We ran HSE on monoclinic CsMnFe<sub>2</sub>Se<sub>4</sub> in P2 and found that its calculated band gap is 2.31 eV.
When orthorhombic CsAuCl<sub>2</sub> in Cccm is calculated with HSE, the calculated band gap is 3.20 eV.
We ran HSE on Na2ReN3 in Cmc21 and found that its calculated band gap is 2.70 eV.
We ran r²SCAN on rhombohedral Ga<sub>3</sub>P<sub>4</sub>H<sub>3</sub> in R3m and found that its calculated band gap is 1.23 eV.
We ran r2SCAN+rVV10 on AgTaO3 in Cmcm and found that its calculated band gap is 2.63 eV.
When LuTa2B6 in P6/mmm is calculated with GGA-PBE, the calculated band gap is 0.00 eV.
When orthorhombic V<sub>3</sub>GeH<sub>2</sub> in Ama2 is calculated with r²SCAN, the calculated band gap is 0.00 eV.
When trigonal LaIrI in P-3m1 is calculated with HSE06+D3, the calculated band gap is 0.00 eV.
We ran r2SCAN+rVV10 on Ag2ScInS4 in P3m1 and found that its calculated band gap is 1.61 eV.
When cryolite-type Na3CuF6 in P21/c is calculated with r²SCAN, the calculated band gap is 2.22 eV.
We ran r²SCAN on orthorhombic BiF<sub>3</sub> in Ama2 and found that its calculated band gap is 5.85 eV.
We ran r²SCAN on TiNb3Re4C2 in P4mm (no spin) and found that its calculated band gap is 0.00 eV.
We ran HSE on tetragonal CsLiCdS<sub>2</sub> in I-4m2 and found that its calculated band gap is 3.19 eV.
We ran DD-r2SCANH with spin-orbit coupling on tetragonal NaAgC<sub>2</sub> in P4/mmm and found that its calculated band gap is 2.77 eV.
When tetragonal Mn<sub>5</sub>PtSn<sub>2</sub> in P-4m2 is calculated with r²SCAN, the calculated band gap is 0.00 eV.
We ran GW (G₀W₀@HSE06) on hexagonal RbCdSb in P-6m2 (start: HSE06) and found that its calculated band gap is 0.76 eV.
When orthorhombic Cs<sub>2</sub>AgCl<sub>4</sub> in Cmmm is calculated with HSEsol, the calculated band gap is 0.44 eV.
When orthorhombic AgMgGaF<sub>6</sub> in Imma is calculated with HSE, the calculated band gap is 4.88 eV.
When cubic Y<sub>3</sub>ScH<sub>4</sub> in P-43m is calculated with r²SCAN, the calculated band gap is 0.00 eV.
When Sr3TeS2 in P-3m1 is calculated with HSE, the calculated band gap is 2.17 eV.
When orthorhombic TiCoH<sub>3</sub> in Cmcm is calculated with GGA-PBEsol, the calculated band gap is 0.00 eV.
When tetragonal BaSr<sub>2</sub>Hf<sub>2</sub>O<sub>7</sub> in I4/mmm is calculated with PBE0, the calculated band gap is 5.93 eV.
When monoclinic MgBeSi<sub>2</sub>N<sub>4</sub> in P2<sub>1</sub> is calculated with evGW0, the calculated band gap is 7.38 eV.
We ran HSE on Cu3BSe3 in R3 and found that its calculated band gap is 0.96 eV.
We ran HSE on monoclinic ZnTa<sub>2</sub>O<sub>6</sub> in P2<sub>1</sub>/c and found that its calculated band gap is 4.64 eV. In the lab, ZnTa2O6 (Pbcn) shows a band gap of 4.36 eV.
We ran r2SCAN+U on CsNiPdF5 in Imma and found that its calculated band gap is 1.14 eV.
When triclinic SeOBr<sub>2</sub> in P-1 is calculated with r2SCAN+D4, the calculated band gap is 2.69 eV.
We ran DD-r2SCANH on orthorhombic Na<sub>2</sub>SiO<sub>3</sub> in Cmc2<sub>1</sub> and found that its calculated band gap is 8.41 eV.
When Ti3Pd3Si2As in P-62m is calculated with r²SCAN, the calculated band gap is 0.00 eV.
When rhombohedral Ba<sub>6</sub>Co<sub>5</sub>NbO<sub>17</sub> in R3m is calculated with r2SCAN+U, the calculated band gap is 1.13 eV.
When tetragonal Ho<sub>2</sub>MgSi<sub>2</sub> in P4/mbm is calculated with GGA-PBE (remark: 4f levels left out), the calculated band gap is 0.00 eV.
When hexagonal BaMn(CO<sub>3</sub>)F<sub>2</sub> in P6<sub>3</sub>/m is calculated with r²SCAN, the calculated band gap is 3.52 eV.